DFT results

According to DFT-r2SCAN, TiTaCo intermetallic (No. 69) has a real part of the dielectric constant at a wavelength of 633 nm of -1.8 and an absorptive part ε<sub>2</sub> of the complex permittivity for 633 nm light of 29.

According to DFT-r2SCAN, NiMn<sub>5</sub>S<sub>8</sub> (nickel manganese sulfide) (No. 216) has a Bader volume averaged over Ni sites of 13.4 Å^3, a Bader volume averaged over Mn sites of 10.5 Å^3 and a Bader volume averaged over S sites of 22.9 Å^3.

According to DFT-HSE06, K2CeUN4 (P2/m) has a calculated bandgap energy of 2.65 eV.

According to DFT-r2SCAN, Pd<sub>15</sub>Cu<sub>4</sub>Ag intermetallic (No. 123) has a R at λ = 450 nm of 64 %, a R at λ = 550 nm of 66 %, a R at λ = 633 nm of 68 % and a R at λ = 650 nm of 69 %.

At the r2SCAN+rVV10 level, RbTlAu<sub>2</sub>Se<sub>2</sub> (rubidium thallium gold selenide) (No. 38) shows a splitting of the top two valence bands of 1.06 eV.

At the DFT-r2SCAN level, ScFe3Co8Ga4 (R-3m) shows an electron occupation of the 4s subshell per gallium atom of 1.2, an occupied Ga 4s band center relative to the Fermi level of -7.56 eV, an electron occupation of the 4p subshell per gallium atom of 2.7 and an occupied Ga 4p band center relative to the Fermi level of -3.74 eV.

At the DFT-r2SCAN level, La<sub>2</sub>Rh<sub>3</sub>GaGe<sub>4</sub> (lanthanum rhodium gallium germanide) (No. 115) shows a R at λ = 450 nm of 44 %, a R at λ = 550 nm of 46 %, a R at λ = 633 nm of 51 % and a R at λ = 650 nm of 53 %.

According to r2SCAN+U, Cu<sub>3</sub>Ra<sub>2</sub>O<sub>4</sub>Cl<sub>2</sub> (No. 139) has a calculated minimum direct energy gap of 1.39 eV and a bandgap calculated with spin–orbit coupling (SOC) of 0.30 eV.

At the DFT-r2SCAN level, Ba11W4O23 (P1) shows a V/N of 17.2 Å^3/atom.

According to DFT-r2SCAN, the 99Ru Mössbauer resonance in TaRu<sub>3</sub> intermetallic (No. 44) has an average isomer shift relative to Ru metal of 0.01 mm/s.

At the DFT-r2SCAN level, Cr<sub>2</sub>RhB<sub>2</sub> (chromium rhodium boride) (No. 71) shows a modulus of elasticity in shear of 108 GPa, a Young's modulus (Y) of 272 GPa, a Poisson's ratio (μ) of 0.26, a D<sub>calc</sub> of 7.29 g/cm³, a bulk modulus B of 180 GPa and a universal anisotropy index A^U of 3.2.

At the r2SCAN+rVV10 level, CuAuTe2 (C2/m) shows a worst-axis ρ<sub>0λ</sub> of 59.9 ×10⁻¹⁶ Ω m².

At the r2SCAN+U level, MgVO<sub>2</sub> (magnesium vanadium oxide) (No. 166) shows a K/μ of 1.45, a longitudinal elastic wave velocity (v<sub>l</sub>) of 8.54 km s⁻¹, a speed of sound (transverse waves) of 5.12 km s⁻¹, an average speed of sound of 5.66 km s⁻¹, a θ<sub>D</sub> of 792 K and a theoretical minimum κ<sub>L</sub> of 2.3 W m⁻¹ K⁻¹.

At the r2SCAN+rVV10 level, C18H17N3O (P21) shows an electron occupation of the 2p subshell per nitrogen atom of 3.5 and an occupied N 2p band center relative to the valence band maximum of -5.18 eV.

According to DFT-r2SCAN, LaGa<sub>2</sub>Al intermetallic (No. 12) has a mean ε2 over 800–2500 nm (interband only, no Drude term) of 34.

At the DFT-r2SCAN level, SrIrGa<sub>3</sub> intermetallic (No. 63) shows a Bader volume averaged over Sr sites of 18.0 Å^3, a Bader volume averaged over Ir sites of 26.6 Å^3 and a Bader volume averaged over Ga sites of 18.5 Å^3.